First-principles data

A sheet of HAlO2 (+2.4% uniaxial strain in its plane, at right angles to a shortest lattice vector, other dimensions held) was studied in DFT (PBEsol), where its reciprocal of the direction-averaged inverse hole effective mass equals 0.744 m_e, its E(ε) − E(0) equals 3.569 meV/atom and its uniaxial stress (tension positive) equals 3.664 N/m. Within GLLB-SC, Cd3ZnTe2Se2 (space group Amm2) is found to have a reciprocal of the direction-averaged inverse hole effective mass of 0.205 m_e. InGa2Al2As5 (indium gallium aluminum arsenide) (space group Cm) was studied in r2SCAN meta-GGA, where its reciprocal of the direction-averaged inverse hole effective mass equals 0.183 m_e. Within rev-vdW-DF2, MgGeO2 (space group Cmc21) is found to have a reciprocal of the direction-averaged inverse hole effective mass of 0.975 m_e. AlNO4 (space group P3221) was studied in DFT (PBE) (remark: doubtful), where its reciprocal of the direction-averaged inverse hole effective mass equals 6.503 m_e. NaBe2BO3F2 (space group R32) was studied in revPBE+D3(BJ) (remark: doubtful), where its reciprocal of the direction-averaged inverse hole effective mass equals 2.531 m_e. Within DFT (PBE), Li4SrSe2I2 (space group P4/mmm) (+2% axial strain along [110] at fixed cross-section) is found to have a reciprocal of the direction-averaged inverse hole effective mass of 0.703 m_e. Within PBE+D4, ordered Al0.5Ga0.5P (space group P3m1) (under biaxial strain of +2% in the (0001) plane, other dimensions fixed) is found to have a reciprocal of the direction-averaged inverse hole effective mass of 0.368 m_e. Within r2SCAN meta-GGA, CsRbMnCl4 (cesium rubidium manganese chloride) (space group I4mm) (FM) is found to have a reciprocal of the direction-averaged inverse hole effective mass of 0.687 m_e and a maximum atom-resolved spin moment of 4.555 μ_B. Within DFT (PBE), ZrSi5N8 (space group Pm) is found to have a reciprocal of the direction-averaged inverse hole effective mass of 1.211 m_e. Within DFT (PBEsol), ordered Ge0.125Si0.875 (space group R3m) (+0.8% equibiaxial strain in (0001)) is found to have a reciprocal of the direction-averaged inverse hole effective mass of 0.210 m_e, an E(ε) − E(0) of 1.693 meV/atom and a mean in-plane stress σ∥ (positive = tensile) of 1.634 GPa. ordered Ge0.5Si0.5O2 (space group C2) (-1.5% axial strain along [001] at fixed cross-section) was studied in DFT-LDA, where its reciprocal of the direction-averaged inverse hole effective mass equals 4.196 m_e. Within DFT-LDA, Mg2CdHg2Te5 (space group I-4m2) is found to have a reciprocal of the direction-averaged inverse hole effective mass of 0.149 m_e, a polycrystalline shear modulus in the Voigt-Reuss-Hill approximation of 13.76 GPa, a Hill-averaged Young's modulus of 37.31 GPa, a single-crystal elastic constant C11 of 67.00 GPa and a single-crystal elastic constant C12 of 26.54 GPa. Within DFT (PBE), CdS (cadmium sulfide) (space group P63mc) (+0.5% equibiaxial strain in (10-10)) is found to have a reciprocal of the direction-averaged inverse hole effective mass of 0.319 m_e, an E(ε) − E(0) of 0.197 meV/atom and a mean in-plane stress σ∥ (positive = tensile) of 0.390 GPa. Experimentally, unstrained CdS (wurtzite, P63mc) has a hole mass of 0.8 m_e. Within DFT (PBE), a two-dimensional structure of MoSTe (+2% uniaxial strain along the shortest lattice vector) (remark: doubtful) is found to have a reciprocal of the direction-averaged inverse hole effective mass of 3.324 m_e. Within DFT (PBEsol), ordered Ge0.25Si0.75O2 (space group Cmmm) (+2.4% equibiaxial strain in (001)) is found to have a reciprocal of the direction-averaged inverse hole effective mass of 1.341 m_e, an E(ε) − E(0) of 12.25 meV/atom and a mean in-plane stress σ∥ (positive = tensile) of 9.783 GPa. Within DFT (PBEsol), pyrophanite (MnTiO3) (+2% axial strain along [0001] at fixed cross-section) is found to have a reciprocal of the direction-averaged inverse hole effective mass of 2.293 m_e, a maximum atom-resolved spin moment of 4.165 μ_B, an E(ε) − E(0) of 2.805 meV/atom and a σ (uniaxial, tension positive) of 4.767 GPa. Measurements on unstrained MnTiO3 (trigonal, R-3) find an ordered moment of 4.55 μB (for Mn, 4.2 K). MgGeSb2 (space group Pna21) (-0.5% equibiaxial strain in (001)) was studied in DFT (PBEsol), where its reciprocal of the direction-averaged inverse hole effective mass equals 0.098 m_e, its E(ε) − E(0) equals 0.430 meV/atom and its mean in-plane stress σ∥ (positive = tensile) equals -0.416 GPa. Within DFT-LDA, a sheet of Sb2SeTe2 is found to have a reciprocal of the direction-averaged inverse hole effective mass of 0.529 m_e. NbW2ReS8 (niobium tungsten rhenium sulfide) (space group Pmm2) was studied in GFN1-xTB (tight binding) (remark: doubtful: it relaxed to a cell whose proportions differ from the given one's by over 8%), where its reciprocal of the direction-averaged inverse hole effective mass equals 1.252 m_e, its polycrystalline shear modulus in the Voigt-Reuss-Hill approximation equals 28.80 GPa, its Hill-averaged Young's modulus equals 74.25 GPa and its Poisson's ratio from the Hill-averaged bulk and shear moduli equals 0.289. Within r2SCAN+D3(BJ), Bi4AsO4I (space group C2/m) is found to have a reciprocal of the direction-averaged inverse hole effective mass of 0.217 m_e. Within DFT (PBEsol), Cd3Be3SSe5 (space group P3m1) is found to have a reciprocal of the direction-averaged inverse hole effective mass of 0.378 m_e. Within GLLB-SC, Bi2GaInS6 (bismuth gallium indium sulfide) (space group P-6m2) (uniaxially strained by +3% along [0001]) is found to have a reciprocal of the direction-averaged inverse hole effective mass of 0.689 m_e. GeSc4Te7 (space group P-3m1) (+1.6% equibiaxial strain in (0001)) was studied in rev-vdW-DF2, where its reciprocal of the direction-averaged inverse hole effective mass equals 0.511 m_e, its E(ε) − E(0) equals 3.490 meV/atom and its mean in-plane stress σ∥ (positive = tensile) equals 1.255 GPa.